Compound	Case	Theory	ΔE_vac relative to the adsorbate-free surface [eV]
clean α-Al2O3(0001)	intact adsorbed BMe3, coverage 0.73 per nm²	r2SCAN on r2SCAN+rVV10 geometries	-0.18